Ga₂MnV₃C₂ (P3m1), neutral vacancy on the manganese sublattice (v(Mn)), 32-atom supercell, referenced to the pure elements by DFT-PBEsol => ΔE_f 2.2 eV
Zn₃Cd₂S₂Te₃(112̄0) surface (R3m), t_film = 6.3 Å by vdW-DF-cx => computed band gap 1.8 eV
alpha-ruthenium(III) iodide (R3̄), 2D slab, 1-layer-thick film by PET-OMAD-S (machine-learned potential) (remark: doubtful: it includes the strain energy of another functional's geometry) => heat of formation -0.2 eV per atom
orthorhombic beryllium silicon nitride, indium at the silicon position (In(Si)), sublattice concentration 1/8 by WC (remark: doubtful: the moment doesn't fit the electron count, so bands are partly filled on this k-mesh) => total spin moment per cell 0.898 Bohr magnetons, maximum local spin moment 0.082 Bohr magnetons
Al₂PtRu (P4/mmm), palladium at the platinum position (Pd(Pt)), sublattice concentration 1/8 by DFT (r2SCAN) => DOS near E_F (about ±0.4 eV) 0.172 states/eV per atom
MgLiCsS₂ (C2/m), neutral vacancy on the cesium sublattice (V(Cs)), 30-atom supercell, referenced to the pure elements by DFT (LDA) (remark: doubtful: it includes the strain energy of another functional's geometry) => ΔE_f 3.9 eV
Al₂In₃PSb₄ (R3m) by PBEsol+D3 (remark: doubtful: it includes the strain energy of another functional's geometry) => heat of formation -0.1 eV per atom
full-Heusler FeCo₂Si, indium at the iron position (In(Fe)), sublattice concentration 1/8 by BEEF-vdW (remark: doubtful: it includes the strain energy of another functional's geometry) => ΔE_sub 1.9 eV